Computed values

A complex of calcium on the hafnium site and tantalum on the hafnium site (Ca_Hf–Ta_Hf) in m-hafnium dioxide (ground-state configuration in each charge state) was studied in r2SCAN (remark: not checked against measurements), where its lowest principal value of the elastic dipole (positive if it expands the crystal) (charge -1, Fermi level at the valence band top) equals 2.3 eV, its middle principal value of the elastic dipole (positive if it expands the crystal) (charge -1, Fermi level at the valence band top) equals 4.4 eV and its highest principal value of the elastic dipole (positive if it expands the crystal) (charge -1, Fermi level at the valence band top) equals 9.5 eV.
Pca21-phase ZrO₂ with strontium on 3.12% of its cation sites, 1.56% of its O sites vacant to compensate and a further 3.12% vacant without compensation (zero pressure, one Zr₃₁SrO₆₁ SQS) was studied in r2SCAN (remark: not checked against measurements), where its mean static permittivity (at fixed strain) equals 26.7, its mean optical permittivity equals 5.38, its static permittivity along the long axis a (at fixed strain) equals 22.3, its static permittivity along b (at fixed strain) equals 27.5 and its static permittivity along the polar axis c (at fixed strain) equals 30.4.
The band of the Zn-C stretch of CH2 bonded to C and Zn (one mode per cell) at the reacting site after the step ZnEt2 → ZnEt* + Et* on (2×2)-O/Ru(0001), 0.25 ML in hcp hollow sites (simulation cell of 1.0 nm²) was studied in r2SCAN+rVV10 (remark: the product may have lower forms), where its mean length of the stretching bonds equals 1.949 Å, its Cartesian force constant between the bond's two atoms (along the bond) equals 10.2 eV/Å² and its share of the named motion in the band equals 75 %.
A complex of nitrogen on the oxygen site and zinc on the aluminum site (N_O–Zn_Al) in α-aluminium oxide (charge +1, spin 1/2, about C1 symmetry, nucleus: Zn with 4 O at 1.84 to 2.01 Å and 1 N at 2.22 Å, part of the defect, 2.22 Å from the atom with the most spin) was studied in DD-PBE0 on HSE06 geometries (remark: this charge is never the stable one), where its quadrupole coupling eQVzz/h of ⁶⁷Zn equals -28.2 MHz and its net spin on the atom (in its Voronoi cell) equals 0.018 electrons.
The etch step (*CH2)2(*O)SiF + CH3F(g) → (*CH2)2SiF2 + *OCH3 (CH3F breaking the Si-O back bond; CH2 in place of two of the site's O neighbours) on (101) surface of α-cristobalite SiO₂ with a single-silanol density of 4.9 nm⁻² (in-plane cell area of 1.63 nm²) was studied in r2SCAN+rVV10 (remark: charges from the smooth valence density), where its total Bader charge of the atoms that came from the gas (after the step, with any gaseous product gone) equals -0.27 e.
A Zn atom (bonded to 4 O; 3.07 Å from the defect) at an O vacancy (charge 0; the missing O was bonded to 1 In and 3 Zn; nearest metals Zn at 1.6 Å, Zn at 1.8 Å, Zn at 1.8 Å, In at 2.6 Å and Zn at 3.1 Å) in amorphous InZnO_x (In/Zn = 1/3) was studied in HSE06 on r2SCAN geometries (remark: such values missed their lab check; a learned potential made the glass; the sign means little, as η is near 1), where its quadrupole coupling C_Q of ⁶⁷Zn equals 24.7 MHz.
A surface Pd atom (bonded to 9 Pd, and to 2 C of the adsorbate; 0.2 Å above the adsorbate-free surface's top heavy atom) beside intact adsorbed hexafluoroacetylacetone (enol) on pristine palladium (111) substrate (areal coverage of 0.95 per square nanometer) was studied in r2SCAN+rVV10, where its shortest bond length Pd-Pd equals 2.74 Å, its longest bond length Pd-Pd equals 2.90 Å, its shortest bond length Pd-C (to the adsorbate) equals 2.16 Å and its longest bond length Pd-C (to the adsorbate) equals 2.23 Å.
Within r2SCAN ΔSCF on r2SCAN+rVV10 geometries, an S atom (in SH; bonded to H, and to 2 In of the surface) of the adsorbed product of the step OH* + H2S → SH* + H2O on hydroxylated bixbyite In₂O₃(111) surface with 3.4 bridging OH groups per nm² (areal coverage of 0.56 per square nanometer) (remark: not checked against measurements; the product may have lower forms) is found to have a core-level S 2p3/2 binding-energy shift (relative to S bonded to 2 H in gaseous H2S) of -3.74 eV, an initial-state part of the S 2p3/2 shift (relative to S bonded to 2 H in gaseous H2S) of -1.03 eV and a final-state (screening) part of the S 2p3/2 shift (relative to S bonded to 2 H in gaseous H2S) of -2.71 eV.
Within RPBE, a Ge dangling bond with three Ge back-bonds in the near-interface region of Ge(110) covered by GeO₂ (0.8 Å into the Ge from interface 2, total charge 0, reaction: Ge• + H2 → Ge-H + H) (remark: one path at one site in one model; not checked against measurements) is found to have a reaction energy from separated reactants to separated products of 1.86 eV.
Within a collision-limit estimate on ωB97M(2)//PBE0-D3(BJ), the gas-phase reaction LaCp2(OSiMe3) → LaCp2 + OSiMe3 (remark: not checked against measurements) is found to have a log10 of an upper bound on the high-pressure rate constant in s⁻¹ (200 °C) of -41.2, a log10 of an upper bound on the high-pressure rate constant in s⁻¹ (300 °C) of -30.6 and a log10 of an upper bound on the high-pressure rate constant in s⁻¹ (400 °C) of -23.1.
CuH adsorbed on the Al/Cu-terminated (101) surface of θ-CuAl₂ was studied in RPBE//rev-vdW-DF2 (remark: the same calculation in rev-vdW-DF2 missed its lab check), where its formation energy (against Cu(s) and H2(g)) equals -0.11 eV.
Within RPBE on r2SCAN geometries, one impact of a neutral 5 eV O atom on bare W(110) (incident along the normal, on a line that passes 0.87 Å from W at the top and 0.84 Å from W 2.1 Å below the top, slab at 0 K, at the moment of the greatest force on the projectile) (remark: not checked against measurements; one trajectory, not a mean) is found to have a potential energy (relative to the slab at rest and the projectile far away) of 1.83 eV.
Within rev-vdW-DF2, RhH(CO)₄ on CO/Rh(111) at a precoverage of 6.0 CO/nm² (A = 1.01 nm²) (remark: a ligand is bound by another atom than usual; an adsorbed state may be short-lived; it may split as it lands) is found to have a Rh-H bond length within the adsorbate of 1.80 Å.
Within ωB97X-D3(BJ), the gas-phase abstraction Si(CH3)3(N(CH3)2) + NH2 → Si(CH3)3(N(CH2)(CH3)) + NH3 is found to have a reaction entropy at 298 K and 1 bar of 8.0 J/(mol K) and a zero-point contribution to the reaction enthalpy of 4.0 kJ/mol.
Within LAK ΔSCF on r2SCAN geometries, an O atom (neighbours Zn at 1.95 Å (which has 4 O), Zn at 1.97 Å (4 O), Zn at 2.01 Å (4 O), Ga at 2.05 Å (3 O); 2.4 Å from the defect) at an O vacancy holding one H (charge -1; as H on metal; the missing O was bonded to 2 Ga and 1 Zn; nearest metals Ga at 1.4 Å, Ga at 1.6 Å, Zn at 1.7 Å, Zn at 3.2 Å and Zn at 3.3 Å) in amorphous GaZnO_x (Ga/Zn = 1/5) (remark: not checked against measurements; a learned potential made the glass; it may ionize in a larger cell; metals trap two of the electrons, and in HSE06 such forms are almost never as stable as charge +1; without the cell's charged background, about 0.2 eV higher per unit of positive charge) is found to have a core-level O 1s binding-energy shift (relative to its element's mean in the defect-free film) of -0.37 eV.
Within r2SCAN on r2SCAN+rVV10 geometries, a C atom (in C2H5; bonded to 2 H and C, and to Zn of the surface) of reacted GaEt3 (split into C4H10Ga (on O) and C2H5 (on Zn)) on hydroxyl-covered wurtzite-type ZnO(0001) bearing 5.6 bridge-bonded OH groups per square nanometer (areal coverage of 0.92 per square nanometer) (remark: the slab has an unscreened polarization field; other products may be lower) is found to have a Bader charge of C (ground state) of -0.22 e, a Bader charge of C (with the core hole, counting its charge) of -1.11 e and an adsorbate's gain of Bader electrons with the core hole (which overstates the charge transfer) of 0.38.
an adsorbed layer of CH₃ on Al-terminated NiAl(100) (A = 1.0 nm²) was studied in RPBE//rev-vdW-DF2 (remark: not checked against measurements), where its mean adsorption energy per adsorbate (negative if bound) (1.0 per nm²) equals -2.31 eV, its mean adsorption energy per adsorbate (negative if bound) (6.0 per nm²) equals -2.17 eV, its mean adsorption energy per adsorbate (negative if bound) (7.0 per nm²) equals -2.09 eV, its mean adsorption energy per adsorbate (negative if bound) (8.0 per nm²) equals -2.01 eV, its mean adsorption energy per adsorbate (negative if bound) (9.0 per nm²) equals -1.89 eV and its mean adsorption energy per adsorbate (negative if bound) (10.0 per nm²) equals -1.68 eV.
Within RPBE ΔSCF on r2SCAN+rVV10 geometries, a C atom (in C11H10Co2O5; bonded to H, C and 2 Co) of the adsorbed product of the step CCTBA → CO* + C11H10Co2O5* (CCTBA dissociates at its Co-C bond) on pristine copper (111) substrate (areal coverage of 1.14 per square nanometer) (remark: not checked against measurements; the product may have lower forms) is found to have a core-level C 1s binding-energy shift (relative to C bonded to H, C and 2 Co in gaseous CCTBA, after adding the adsorbate-free surface's work function) of -1.67 eV.
The etch step (*Si)2(*SiI)SiI + F(g) → (*Si)2SiIF + *SiI• (F• breaking the Si-Si dimer bond) on Si(100)-(2×1), with one I on each dimer atom (1.18 nm² cell) was studied in HSE06-D3(BJ)//r2SCAN+rVV10 (remark: not checked against measurements; includes the strain of a crowded layer), where its reaction energy (from the separated reactants to the product) equals -2.91 eV.
Ir in place of one Mo atom in the top plane of the stepped Mo(321) surface was studied in rev-vdW-DF2, where its height of Ir above the clean surface's top atoms equals -0.08 Å, its displacement of Ir from the lattice site equals 0.09 Å, its distance from Ir to the nearest Mo equals 2.54 Å, its Bader charge of Ir equals -1.07 e and its largest displacement of a host atom equals 0.09 Å.
A complex of boron on the silicon site and antisite silicon on the nitrogen sublattice (B_Si–Si_N) in β-silicon nitride (P6₃/m) (charge +1, spin 1/2, on the N site with 3 Si at a mean 1.73 Å, about C1 symmetry, nucleus: Si with 3 N at 1.70 to 1.73 Å and 1 Si at 2.21 Å, 2.21 Å from the atom with the most spin) was studied in HSE06 (remark: the isotropic part lacks core polarization), where its isotropic ²⁹Si hyperfine coupling a equals -26.3 MHz and its axial ²⁹Si hyperfine coupling b (A∥ = a + 2b) equals -3.61 MHz.
Within PBEsol, the band of the rock of CH3 bonded to Si (mixed with the antisymmetric Si-C stretch of CH3 bonded to Si; the 3rd highest in wavenumber of 3 such; 2 modes per cell) at the reacting site after the step SiMe3(NMe2) → SiMe3* + NMe2* on bare (010) surface of β-Ga₂O₃ (simulation cell of 1.4 nm²) (remark: not checked against measurements; the product may have lower forms) is found to have an infrared intensity (per cell, field normal to the surface) of 1.1 km/mol.
An O atom (neighbours Zn at 1.97 Å (which has 5 O), Ga at 1.97 Å (4 O), In at 2.19 Å (3 O), In at 2.22 Å (6 O); 3.6 Å from the defect) at an O vacancy (charge 0; the missing O was bonded to 3 In; nearest metals In at 1.5 Å, In at 2.3 Å, In at 2.8 Å, In at 3.8 Å and In at 3.9 Å) in amorphous mixed oxide of indium, gallium and zinc in the atomic proportions 4:1:1 was studied in r2SCAN with half a core hole (remark: such values missed their lab check; a learned potential made the glass; includes a lasting rearrangement of the glass), where its shift of the onset of the O K-edge absorption (relative to the same atom without the defect) equals 0.43 eV and its shift of the centroid of the O K-edge absorption (relative to the same atom without the defect) equals 0.10 eV.
Within r2SCAN, a Ga atom (bonded to 4 O; to 5 O without the defect; 2.22 Å from the defect) at an O vacancy (charge +2; the missing O was bonded to 1 In and 2 Ga; nearest metals In at 1.9 Å, Ga at 2.2 Å, Ga at 2.7 Å, Ga at 3.4 Å and Ga at 3.5 Å) in amorphous In-Ga-Zn oxide (In:Ga:Zn = 3:2:1) (remark: such values missed their lab check; a learned potential made the glass; includes a lasting rearrangement of the glass) is found to have a quadrupole coupling C_Q of ⁷¹Ga of 19.2 MHz and a field-gradient asymmetry η of 0.51.
layered hexagonal phase of ZnO containing sodium at 4.17% and yttrium at 4.17% of the cation sites, constrained to stay flat (zero pressure, one Zn₄₄Na₂Y₂O₄₈ SQS) was studied in HSE06 on r2SCAN+rVV10 geometries (remark: not checked against measurements), where its energy relative to the wurtzite phase equals 106.5 meV per formula unit.
substitutional Si on an Al site near the amorphous Al₂O₃/amorphous InGa₃Zn₂O₈ interface (layer: amorphous Al₂O₃, distance from interface 2: 0.3 Å, bonded atoms: 4 O) was studied in HSE06 (remark: one site in one model), where its net spin moment (charge state +1) equals 0.00 μB, its length of the Si atom's shortest bond, to O (charge state +1) equals 1.600 Å and its intrinsic atomic orbital (IAO) charge of the Si atom (charge state +1) equals 1.77 e.
Iridium on the molybdenum site (Ir_Mo) in 3R-molybdenum(IV) sulfide was studied in HSE06, where its highest stable charge equals 1 e.
The reaction Ge-Se + HCl → Ge-Cl + H-Se of one molecule with one Ge-Se bond in a-GeSe₂ (lowest-lying among such bonds considered) was studied in PBE0-D3(BJ) on r2SCAN+rVV10 geometries (remark: barely checked against measurements; a learned potential made the glass; probably about 0.2 eV too low, to judge by coupled cluster on molecules), where its transition-state energy (relative to the free gas and the empty glass) equals 0.17 eV.
the entrance complex for the MoF₄ + SiCl₃F abstraction channel of the gas-phase MoF₅ + SiCl₃ reaction (triplet state) was studied in r2SCAN-D4//ωB97X-D3(BJ) (remark: not checked against measurements), where its enthalpy at 298 K relative to the separated reactants equals -26.4 kJ/mol.
gaseous Hf(OSi(CH3)(OSiH3)2)(CH3O)(MeCp)2 was studied in ωB97X-D3(BJ), where its dipole moment equals 2.93 D.
charge-compensated Sc-doped tetragonal HfO₂ (P42/nmc) with Sc on 6.25% of cation sites and vacancies on 1.56% of O sites (-1% biaxial strain relative to the polar phase's (001) plane, lowest-energy orientation for this phase, one Hf₃₀Sc₂O₆₃ SQS cell) was studied in HSE06 on r2SCAN+rVV10 geometries (remark: not checked against measurements), where its highest filled level relative to the polar Pca21 film's (aligned at the anions) equals -0.10 eV and its lowest empty level relative to the polar Pca21 film's (aligned at the anions) equals 0.62 eV.
interstitial N near the interface of SiO2 on Si3N4 (1.2 Å into the amorphous SiO2 from interface 1, bonded to 1 N at charge +3, bonded to 3 Si at charge -3) was studied in HSE06 (remark: one site in one model; includes a wider rearrangement of the stack; the defect moves or rebonds away from this site; not converged with the cell's size; its depth differs with its charge; this method missed its lab check), where its effective correlation energy U (charge -2) equals -1.86 eV.